DFT results

| Crystal | Symmetry | System | Functional | Remark | Result |
|---|---|---|---|---|---|
| tetragonal La4PdZn | P4/mcc | indium atom occupying a palladium lattice site, substitution level 1/4 | PET-OMAD-S (machine-learned potential) | doubtful: it relaxed to a cell whose proportions differ from the given one's by over 8% | substitution energy 0.5 eV |
| tetragonal Ba2SrFeO6(100) | I4/m | 5.9 Å thin film | PBEsol | - | largest local spin magnetic moment μ_spin 1.552 μB |
| rhombohedral LiLa2FeO6 | R-3 | platinum atom occupying a lithium lattice site, substitution level 1/4 | vdW-DF-cx | not the ground state; doubtful: it includes the strain energy of another functional's geometry | substitution energy 4.0 eV |
| orthorhombic NbMoW2 | Imm2 | - | MACE-MPA-0 (machine-learned potential) | - | K0 313 GPa |